Computed values

an independent-particle absorption spectrum (r2SCAN, shifted to G0W0's gap) gives Ge2TeSe (space group R3m) an α(1064 nm) of 12.59 per μm, a birefringence at 1064 nm of 1.655, a refractive index at a wavelength of 1064 nm of 5.12 and a calculated absorption onset relative to the band gap of 0.54 eV.

r²SCAN gives TaCuAg2Se4 (space group P-42m) an E_f of -0.54 eV/atom.

r2SCAN+rVV10 predicts that HgZnSiTe4 (space group I-4) has an E_f of -0.22 eV/atom.

r²SCAN gives Al2LiNa5F12 (space group R3) (remark: without LO-TO splitting) a highest optical phonon frequency at Γ of 681 1/cm.

derived from HSE06 and from r2SCAN's bands fitted to HSE06's (with spin-orbit coupling) predicts that MgLi2S2 (space group P-3m1) (temperature: 300, bands: hse06, carriers: holes, doping: 19) has a calculated band gap with SOC of 4.62 eV.

Boltzmann transport at a constant relaxation time (r2SCAN's bands fitted to HSE06's, with spin-orbit coupling) gives Na2MgH4 (space group Fd-3m) (temperature: 600, bands: hse06, doping: 21) a S (p-type, 10²¹ cm⁻³, 600 K, constant τ) of 229 uV/K, an inertial (conductivity) effective mass at 10²¹ holes/cm³ and 600 K of 1.45 m_0, a hole complexity factor at 600 K and p = 10²¹ cm⁻³ of 8.7, a maximum p-type power factor at 600 K (τ = 10 fs) of 102.0 μW/(cm K²), a p-type PF_max (best axis, 600 K, τ = 10 fs) of 102.0 μW/(cm K²) and a ratio of the maximum p-type power factor along the best axis to the worst-axis power factor at the same carrier concentration and 600 K of 1.0.

r²SCAN gives SnAlMgLi5 (space group R3m) a transparency bandwidth above the lowest plasmon energy of 0.00 eV, a spectral bandwidth of optical hyperbolicity of 0.00 eV, a chroma C* of 28, a CIE 1976 lightness (L*) of 63, an a* (+ red, − green) of 3 and a CIE 1976 colour parameter b* of -27.

GGA-PBEsol predicts that ZrHfB2O (space group R3m) has an intrinsic resistivity at 300 K of 12.5 μΩ·cm.

HSE06 predicts that NbSr2N3 (space group Cmc2_1) has a calculated direct gap E_g^dir of 3.55 eV.

r2SCAN+rVV10 gives In2C3N6 (space group C2/m) a total (electronic + ionic) dielectric constant of 8.8.

r²SCAN gives RbInH3 (space group Pm-3m) a calculated band gap E_g of 0.00 eV.

GGA-PBEsol predicts that Ti2AsN (space group P63/mmc) has a 300 K nanowire resistivity for a square cross section 8 nm on a side of 49.2 μΩ·cm.

r²SCAN predicts that GaHg2Ag3O2 (space group P-3m1) has a V/N of 15.7 Å^3/atom.

r²SCAN gives ZnAu2SiO4 (space group P42/nnm) a magnetic moment of 0.00 μ_B/atom.

r²SCAN predicts that Mg2SbN3 (space group C2/c) has a V/N of 10.6 Å^3/atom.

r²SCAN gives Hg3Ge2O5 (space group C2) a magnetic moment of 0.00 μ_B/atom.